* alpha-silicon nitride (#159), Si-site La, on the 6c site with 4 N neighbours at a mean 1.74 Å: DD-RSH-CAM (remark: this charge state isn't settled) nearest-neighbour La–N distance, charge state -1 2.32 Å, La off-site displacement, q = -1 2.18 Å, nearest-neighbour La–N distance, charge state -2 2.41 Å, La off-site displacement, q = -2 2.24 Å, nearest-neighbour La–N distance, charge state -3 2.50 Å, La off-site displacement, q = -3 2.29 Å
* Al3N4Y (#8), Y-site La, an ordered alloy: DD-RSH-CAM nearest-neighbour La–N distance, charge state +2 2.21 Å, La off-site displacement, q = +2 0.31 Å, nearest-neighbour La–N distance, charge state +1 2.19 Å, La off-site displacement, q = +1 0.17 Å, nearest-neighbour La–N distance, charge state 0 2.22 Å, La off-site displacement, q = 0 0.03 Å
* w-aluminum nitride, Al-site La: DD-RSH-CAM nearest-neighbour La–N distance, charge state +2 2.22 Å, La off-site displacement, q = +2 0.14 Å, nearest-neighbour La–N distance, charge state +1 2.24 Å, La off-site displacement, q = +1 0.15 Å, nearest-neighbour La–N distance, charge state 0 2.26 Å, La off-site displacement, q = 0 0.01 Å
* Al7BN8 (#8), B-site La, an ordered alloy: r²SCAN (remark: this charge state isn't settled) nearest-neighbour La–N distance, charge state -2 2.29 Å, La off-site displacement, q = -2 0.07 Å
* ScAl7N8 (Cm), La on Al's site, an ordered alloy, on the 2a site with 4 N neighbours at a mean 1.91 Å: r²SCAN nearest-neighbour La–N distance, charge state +1 2.27 Å, La off-site displacement, q = +1 0.18 Å, nearest-neighbour La–N distance, charge state 0 2.30 Å, La off-site displacement, q = 0 0.02 Å, nearest-neighbour La–N distance, charge state -1 2.29 Å, La off-site displacement, q = -1 0.15 Å